Calculated properties

Task: estimate the harmonic transition-state theory on RPBE//rev-vdW-DF2 result for the reaction CoCp(CO)2* + H* → Co(CO)2* + CpH* on Si-terminated CoSi2(111) precovered with 8.1 H per nm² (simulation cell of 1.49 nm² in the surface plane) (remark: the layer has a lower arrangement that the search missed; the saddle has no imaginary mode on a rigid slab; a lower path, on which other bonds change too, may exist; the barrier may be too low, as DFT didn't follow the whole path; a lower path may have been missed; DFT didn't follow the whole path; may be too fast, as any rise to the separated fragments isn't counted).
Answer: common logarithm of the rate constant of the forward reaction in s⁻¹ per site, at 200 °C and unit coverages -11.6, common logarithm of the rate constant of the forward reaction in s⁻¹ per site, at 300 °C and unit coverages -7.4 and common logarithm of the rate constant of the forward reaction in s⁻¹ per site, at 400 °C and unit coverages -4.4

Task: estimate the ωB97M-V/C-PCM//B3LYP-D4 result for the aqueous cleavage of the Si-Si bond of Si(OH)3-SiH2F (a cluster model of silicon) by OH⁻ (3 further explicit waters, etchant at 1 mol/L, associative path) (remark: this method missed its lab check).
Answer: free energy of the pre-reaction complex with respect to the isolated reactants at 25 °C -25.8 kJ/mol, activation free energy ΔG‡ from the isolated reactants to TS1 at 25 °C (H transfer with formation of the Si-O bond) 21.1 kJ/mol, ΔG for forming the first intermediate, an adduct, from the separate reactants at 25 °C -5.4 kJ/mol, ΔG‡ of TS2 (Si–Si scission, 25 °C) measured from the separated reactants 7.7 kJ/mol, second-intermediate free energy referenced to the free reactants (bond broken, entering group bonded to the centre, 25 °C) -40.2 kJ/mol and G(TS3, H transfer) − G(isolated reactants) at 25 °C -33.2 kJ/mol

Task: estimate the HSE06 result for a Zn-for-Al substitution paired with a S-for-N substitution in wurtzite AlN (P63mc) (charge +1, spin 1/2, about Cs symmetry, nucleus: Al with 4 N at 1.89 Å, 2.87 Å from the atom with the most spin) (remark: the isotropic part lacks core polarization).
Answer: a_iso(²⁷Al) 6.83 MHz and ²⁷Al anisotropic hyperfine constant b (A∥ = a + 2b) 0.40 MHz

Task: estimate the r2SCAN+rVV10 result for initially bare Cu(100), after adsorbing 11.8 F per nm² (1.01 nm² cell) (remark: a rebuilt layer, which a real surface needn't reach; from a provisional projection).
Answer: mean ICOHP per F-Cu bond, added F with 4 Cu neighbors -0.85 eV and avg. F-Cu bond order from ICOBI, added F on 4 Cu 0.10